First-principles data

PBEsol gives Pb4CdTe5 (space group C2/m) (remark: doubtful: it relaxed to a cell whose proportions differ from the given one's by over 8%) a reciprocal of the direction-averaged inverse hole effective mass of 0.179 mₑ, a GH of 19.73 GPa, an E_Hill of 51.90 GPa, a C11 of 71.32 GPa and a C12 of 32.54 GPa.